First-principles data

Li2 Nb4 O12 Zn1 (P1, No. 1) by DFT (r2SCAN) → calculated band gap 3.65 eV
Sr2Hf3O8 (C2/m), gap: own, wavelength: 589, thickness: 500 by r2SCAN with independent particles and r2SCAN's gap, at 589 nm → refractive index at 589 nm, if that lies below the direct gap 1.97, birefringence at 589 nm, if that lies below the direct gap 0.091